Calculated properties

Ce2Pt2In (P4/mbm) by HSE06 (remark: doubtful: it includes the strain energy of another functional's geometry) -> E_form -1.15 eV atom⁻¹
MgScNi (P31m), nickel-site cobalt (9-fold site), site fraction 1/9 by r2SCAN -> energy of substitution 0.73 eV
Bi₂InSbTe₆, (010)-oriented film, about 10 Å thick, orientation given in the ordered crystal's axes, with scandium in place of the outermost antimony by r2SCAN -> work function Φ 4.04 eV
Cu₂CdGeS₃Te (Cm), (010) facet, 15.8 Å thin film by HSE06 -> theoretical bandgap energy 1.89 eV
Ba₃Ag₂Sn₂, (001)-oriented film, about 8 Å thick, orientation given in the ordered crystal's axes, with lead in place of the outermost tin by rMS-RPBEl -> work function Φ 2.57 eV
Ba₂Ag (P3̄m1), (101̄0) facet, 16.4 Å thin film by HSE06 -> DOS near E_F (about ±0.2 eV) 0.834 states/eV per atom
SrAuP (Cmc21), (100) surface, 12.0 Å film by HSE06 -> conduction band minimum below the vacuum level 3.46 eV
Ru₃CuAl₈ (Immm), (010) facet, 8.3 Å thin film by r2SCAN+SOC (remark: doubtful) -> work function Φ 3.26 eV